{"formula": "SrTa2O6", "sg": "P4/mmm, tetragonal", "case": "temperature: 1600", "xc": "PET-MAD", "mean α_L (300–1600 K) from uMLIP molecular dynamics [ppm/K]": 5.7, "α_max − α_min among the a, b and c axes (300 K to 1600 K, uMLIP-MD) [ppm/K]": 5.5}